Simulation summary

hybrid DFT (HSE06) gives Sc2Ga2GeO8 [C2/m] a calculated maximum gap around the Fermi energy of 4.856 eV and a calculated occupied-unoccupied gap of 4.856 eV.
DFT (r2SCAN) predicts that neutral antisite As on the P sublattice (AsP) in In2AlPAs2 [I-4m2] (cell size N_atoms = 30) has a calculated maximum gap around the Fermi energy of 1.100 eV and a calculated occupied-unoccupied gap of 1.100 eV.
HSE12 gives a vanadium-on-Ti substitution in a sheet of HfTiSSe3 (1-in-6 replacement) (remark: doubtful: the moment doesn't fit the electron count, so bands are partly filled on this k-mesh) a calculated maximum gap around the Fermi energy of 0.923 eV, a calculated occupied-unoccupied gap of 0.000 eV, a total spin magnetic moment of the cell of 2 μB and a maximum local spin moment of 1.857 μB.
B3PW91 predicts that a neutral Cs vacancy in CsGdMnSe3 [Cmcm] (36-atom cell) (remark: not the ground state) has a calculated maximum gap around the Fermi energy of 1.606 eV, a total spin magnetic moment of the cell of 71 μB and a maximum local spin moment of 6.889 μB.
hybrid DFT (HSE06) predicts that CdSiP2 [I-42d] has a calculated maximum gap around the Fermi energy of 2.044 eV and a calculated occupied-unoccupied gap of 2.044 eV. Experiment gives it a band gap of 2.1 eV (chalcopyrite, 300 K).
hybrid DFT (HSE06) predicts that La6MoO12 [R-3] has a calculated maximum gap around the Fermi energy of 3.920 eV and a calculated occupied-unoccupied gap of 3.920 eV.
hybrid DFT (HSE06) predicts that LiBaBi [P63/mmc] has a calculated maximum gap around the Fermi energy of 1.134 eV and a calculated occupied-unoccupied gap of 1.134 eV.
HSE12 gives Rh substituting for Ge in MgGeP2 [I-42d] (1 in 8) (remark: doubtful) a calculated maximum gap around the Fermi energy of 0.678 eV. Experiment gives undoped MgGeP2 (sphalerite, F-43m) a band gap of 2.0 eV.
optPBE-vdW predicts that CaPb15Se16 [Im-3m] has a calculated maximum gap around the Fermi energy of 0.467 eV and a calculated occupied-unoccupied gap of 0.467 eV.
TASK gives HgZn2S3 [Pmm2] a calculated maximum gap around the Fermi energy of 2.120 eV and a calculated occupied-unoccupied gap of 2.120 eV.
HSE06+D3(BJ) predicts that HfSnS2Se2 [P3m1] has a calculated maximum gap around the Fermi energy of 1.177 eV and a calculated occupied-unoccupied gap of 1.177 eV.
hybrid DFT (HSE06) predicts that Y substituting for Sc (site 4 of 4) in Sc4GaAl3N8 [Cm] (1 in 8) has a calculated maximum gap around the Fermi energy of 3.832 eV and a calculated occupied-unoccupied gap of 3.832 eV.